DFT results

crystal; space group; functional; remark; result
CdCuGa; No. 47; PET-OMAD-S (machine-learned potential); without LO-TO splitting; ω_max(Γ) 240 cm^-1
In3O6Sc; No. 146; DFT (PBE); -; formation energy from the elements -2.0 eV atom⁻¹